a Ga vacancy near the interface of Si3N4 on the polar faces of Al0.25Ga0.75N, 3.2 Å into the Al0.25Ga0.75N from interface 1, the metal face, (0001), of Al0.25Ga0.75N against Si3N4, at a site bonded to 4 N by TASK (remark: one site in one model; the same calculation in HSE06 missed its lab check) -> 0/-1 CTL relative to the Al0.25Ga0.75N VBM 1.09 eV, -1/-2 CTL relative to the Al0.25Ga0.75N VBM 1.41 eV, -2/-3 CTL relative to the Al0.25Ga0.75N VBM 1.89 eV
N on O's site near the interface of SiO2 on the polar faces of Al0.25Ga0.75N, 5.6 Å into the amorphous SiO2 from interface 1, the metal face, (0001), of Al0.25Ga0.75N against SiO2, at a site bonded to 2 Si by TASK (remark: one site in one model; the same calculation in HSE06 missed its lab check) -> +1/0 CTL relative to the Al0.25Ga0.75N VBM 0.00 eV, 0/-1 CTL relative to the Al0.25Ga0.75N VBM 1.96 eV
N on O's site near the interface of Al2O3 on Al0.25Ga0.75N(0001), 1.0 Å into the amorphous Al2O3 from interface 1, the Ga face, (0001), of Al0.25Ga0.75N against Al2O3, at a site bonded to 2 Al + 1 Ga by HSE (remark: one site in one model; a metastable level; not converged with the cell's size; this method missed its lab check) -> +1/0 CTL relative to the Al0.25Ga0.75N VBM 0.90 eV, E_CBM(Al0.25Ga0.75N) − ε(+1/0) 2.81 eV, +1/0 CTL referenced to the VBM of amorphous Al2O3 1.21 eV, thermodynamic transition level (+1/0), energy below the conduction band minimum of amorphous Al2O3 4.23 eV